PET-OMAD-S (machine-learned potential) predicts that tetragonal MoRh3Zn2 (P4/mmm, #123) (remark: without LO-TO splitting) has a highest optical phonon frequency at Γ of 240 cm-1.

PET-OMat-S (machine-learned potential) predicts that hexagonal Al3Ge2Mg3Pd (P-62m, #189) (remark: without LO-TO splitting) has a highest optical phonon frequency at Γ of 315 cm-1.

MEAM (force field) gives Co6Pd (R-3m) (remark: without LO-TO splitting) a highest optical phonon frequency at Γ of 314 cm-1.

DFT-PBEsol predicts that tetragonal Ag2Al2Sr (P4/nmm, #129) (remark: without LO-TO splitting) has a highest optical phonon frequency at Γ of 263 cm-1.

PET-OMAD-S (machine-learned potential) gives tetragonal CHfN2Zr2 (I4/mmm, #139) (remark: without LO-TO splitting) a highest optical phonon frequency at Γ of 584 cm-1.

MACE-MPA-0 (machine-learned potential) predicts that rhombohedral Ni4Pd2Pt (R3m, #160) (remark: without LO-TO splitting) has a highest optical phonon frequency at Γ of 265 cm-1.

DFT-PBEsol gives tetragonal Pt4Si3Sr2 (I-4m2, #119) (remark: without LO-TO splitting) a highest optical phonon frequency at Γ of 403 cm-1.

DFT-PBEsol gives Cd5S2SeTe2 (Cm) (remark: without LO-TO splitting) a highest optical phonon frequency at Γ of 275 cm-1.

SevenNet-0 (machine-learned potential) predicts that tetragonal HgLi2Se4Si (I-42m, #121) (remark: without LO-TO splitting) has a highest optical phonon frequency at Γ of 398 cm-1.

PET-OMat-S (machine-learned potential) predicts that trigonal CoCu4Pt (P-3m1, #164) (remark: without LO-TO splitting) has a highest optical phonon frequency at Γ of 261 cm-1.

DFT-PBEsol gives LaV6Sn6 (P6/mmm) (remark: without LO-TO splitting) a highest optical phonon frequency at Γ of 306 cm-1.

DFT-PBEsol gives tetragonal FeIrPt6 (I4/mmm, #139) (remark: without LO-TO splitting) a highest optical phonon frequency at Γ of 225 cm-1.

DFT-PBEsol predicts that monoclinic AuCrPd3 (C2/c, #15) (remark: not the ground state; without LO-TO splitting) has a highest optical phonon frequency at Γ of 218 cm-1.

DFT-PBEsol predicts that orthorhombic Al3Au2Hf2IrZr (Amm2, #38) (remark: without LO-TO splitting) has a highest optical phonon frequency at Γ of 369 cm-1.

DFT-PBEsol predicts that hexagonal GeInN2Zr4 (P-6m2, #187) (remark: without LO-TO splitting) has a highest optical phonon frequency at Γ of 532 cm-1.

MACE-MPA-0 (machine-learned potential) gives trigonal ordered InP0.25As0.25Sb0.5 (P3m1, #156) (remark: without LO-TO splitting) a highest optical phonon frequency at Γ of 301 cm-1.

DFT-PBEsol gives clinopyroxene CoGe2O6Sr (remark: without LO-TO splitting) a highest optical phonon frequency at Γ of 787 cm-1.

PET-OMAD-S (machine-learned potential) gives monoclinic CaCd2Cs2S4 (C2/m, #12) (remark: without LO-TO splitting) a highest optical phonon frequency at Γ of 291 cm-1.

DFT-PBEsol predicts that tetragonal RhSi2Ti2 (P4/mbm, #127) (remark: without LO-TO splitting) has a highest optical phonon frequency at Γ of 466 cm-1.

PET-OMat-S (machine-learned potential) gives orthorhombic Ga2HfZn2 (Cmcm, #63) (remark: without LO-TO splitting) a highest optical phonon frequency at Γ of 209 cm-1.

DFT (LDA) predicts that tetragonal AgBaGaGe2 (I-4m2, #119) (remark: without LO-TO splitting) has a highest optical phonon frequency at Γ of 219 cm-1.

PET-OMat-S (machine-learned potential) predicts that Sc6Sb3AsSe2 (C2/m) (remark: without LO-TO splitting) has a highest optical phonon frequency at Γ of 230 cm-1.

PET-OMat-S (machine-learned potential) gives orthorhombic Ag2Se3Sn (Imm2, #44) (remark: without LO-TO splitting) a highest optical phonon frequency at Γ of 222 cm-1.

DFT-PBEsol predicts that trigonal CoO6PbRu (P312, #149) (remark: without LO-TO splitting) has a highest optical phonon frequency at Γ of 662 cm-1.